Simulation summary

Within HSE06-D3(BJ)//r²SCAN+rVV10 with a ωB97M-V cluster correction, the reaction SnCl2(g) → SnCl2* (addition to dangling bonds; the Sn atom bridges the two sites) at the two atoms of one dimer (bare Si and bare Si) on otherwise saturated H/Si(001)-(2×1) surface (2.36 nm² cell) (remark: not checked against measurements; one of the step's bonds has already formed) is found to have an E$_{ads}$ before reaction (negative = bound) of -1.42 eV.

Within r²SCAN+rVV10, the etch step (*O)2ZrF2 + H2O(g) → (*O)ZrF2(OH)···*OH (H2O adding across the Zr-O back bond; once the site has reacted with 1 HF; Zr in place of the reacting Si atom; the site also has a dative bond to *OH) on α-cristobalite SiO$_2$(101) surface with 4.9 single silanols/nm² (1.63 nm² cell) (remark: not checked against measurements) is found to have an E$_{ads}$ of the reactant (negative if bound) of -1.00 eV, a product energy relative to the separated reactants of -0.25 eV and a ΔE$_r$ for the best of the sites examined (separated reactants to product) of -0.32 eV.